Cd3Sc [P63/mmc], (0001)-oriented surface, 12.0 Å thick; WC; theoretical band gap: 0.00 eV
L12 Pt3Zn [Pm-3m]; LDA; theoretical band gap: 0.00 eV
VTaO5 [Pmc21]; PBE; theoretical band gap: 1.50 eV
ordered Si0.5Ge0.5 [Pmma], (100)-oriented surface, 5.9 Å layer with hydrogen surface passivation; HSE06@PBE; theoretical band gap: 2.19 eV; vs experimental value: Si0.5Ge0.5 (alloy, amorphous): optical gap 1.43 eV (film, hydrogenated a-Si,Ge:H, about 50 at.% Ge, magnetron sputtered, Tauc plot)
NaLiNb2N4 [P2/m]; HSE06@PBE; theoretical band gap: 2.06 eV
ordered Al0.25In0.5Ga0.25As [P-42m]; HSE06; theoretical band gap: 1.12 eV
ordered Sn0.5Si0.5C [P63mc]; PBE; theoretical band gap: 1.60 eV
GeSi3O8 [Immm], (010) surface, 9.1 Å film; HSE06@PBE; theoretical band gap: 4.80 eV
CoWP [Pnma], (010) surface, 3.7 Å film; BLYP; theoretical band gap: 0.00 eV
ε-iron monosilicide [P213], (001)-oriented surface, 4.4 Å thick; HSE06 (remark: doubtful); theoretical band gap: 0.83 eV; vs experimental value: bulk FeSi (ε, B20, P213): band gap 0.06 eV
SnZrS4 [Imma]; HSE06; theoretical band gap: 1.07 eV
Cd2EuAs2 [P-3m1], (0001)-oriented surface, 7.1 Å thick; PBEsol; theoretical band gap: 0.00 eV